Computed values

compound & symmetry & system & theory & electron affinity [eV] \\
\hline
Sc4GeO8 & C2/m & (100) surface, 5.0 Å film & HSEsol & 2.93 \\